PBEsol+SOC predicts that the (001) surface of EuH2 (space group Pnma) (10.4 Å film) has a net magnetization of 2.3 μ_B/atom.

DFT-LDA gives the monoclinic O₃SrV(010) surface (space group P2₁/m) (thickness t = 4.0 Å) a net magnetization of 0.2 μ_B/atom.

GGA-PBEsol predicts that a (0001) slab of Bi₃Mn₂ (~9 Å thick, outermost Mn replaced by Ti) (remark: doubtful: the pseudopotential, basis or grid may have caused an error) has a net magnetization of 0.5 μ_B/atom.

HISS gives monoclinic Ge₃Mn₄Sc₄Si (space group Pm) (remark: not the ground state) a net magnetization of 1.3 μ_B/atom.

r²SCAN gives the wolframite-type FeMoO₄(110) surface (thickness t = 10.7 Å) (remark: doubtful) a net magnetization of 0.7 μ_B/atom.

DFT-LDA gives a (101) slab of CoIn₂ (~8 Å thick, outermost Co replaced by Ir) a net magnetization of 0.1 μ_B/atom.

r²SCAN gives the B1 CeSb(001) surface (thickness t = 6.3 Å) a net magnetization of 0.5 μ_B/atom.

GGA-PBEsol predicts that monoclinic CoFe₄Pt (space group P2/m) has a net magnetization of 2.2 μ_B/atom.

WC predicts that a (110) slab of Al₂CrMn (~10 Å thick, outermost Al replaced by Ga) (remark: doubtful) has a net magnetization of 0.0 μ_B/atom.

r2SCAN+rVV10 predicts that the tetragonal Fe₃RuTi₄(110) surface (space group P4/mmm) (thickness t = 6.3 Å) (remark: doubtful) has a net magnetization of 0.3 μ_B/atom.

HSE predicts that the monoclinic Al₂FeLiO₆(010) surface (space group C2/m) (thickness t = 12.6 Å) (remark: not the ground state) has a net magnetization of 0.3 μ_B/atom.

r2SCAN+rVV10 predicts that the monoclinic Fe₂Ni₅Pt₂(001) surface (space group C2/m) (thickness t = 12.5 Å) has a net magnetization of 1.2 μ_B/atom.

HSE predicts that monoclinic FePd₆Zn₅ (space group C2/m) has a net magnetization of 0.3 μ_B/atom.

LDA+U predicts that the orthorhombic CdF₄Ni(010) surface (space group Cmmm) (thickness t = 10.4 Å) has a net magnetization of 0.3 μ_B/atom.

r²SCAN predicts that an atomically thin sheet of rhombohedral Cl₃V (space group R-3) (2L) has a net magnetization of 0.5 μ_B/atom.

HSE predicts that the rhombohedral AlCuF₆(11-20) surface (space group R-3) (thickness t = 9.7 Å) has a net magnetization of 0.1 μ_B/atom.

r2SCAN+rVV10 predicts that KLaYMnO5 (space group Imm2) has a net magnetization of 0.4 μ_B/atom.

DFT-LDA predicts that the rhombohedral Ni₂SeY₂(10-11) surface (space group R-3m) (thickness t = 13.4 Å) has a net magnetization of 0.0 μ_B/atom.

r²SCAN gives tetragonal Co₂CuHf₄Rh (space group P4/mmm) a net magnetization of 0.3 μ_B/atom.

HSE predicts that the rhombohedral GdOPZn(11-20) surface (space group R-3m) (thickness t = 9.7 Å) has a net magnetization of 1.8 μ_B/atom.

rVV10 predicts that an atomically thin sheet of trigonal CoF₂O₆S₂ (space group P-3) (2L) has a net magnetization of 0.3 μ_B/atom.

GGA-PBEsol gives a (100) film of Ir3Co (about 8 Å thick) (remark: doubtful) a net magnetization of 0.5 μ_B/atom.

r²SCAN predicts that the monoclinic Se₄VZr(100) surface (space group P2₁) (thickness t = 11.1 Å) has a net magnetization of 0.2 μ_B/atom.

HSE gives tetragonal CrPt₄ (space group I4/m) a net magnetization of 0.6 μ_B/atom.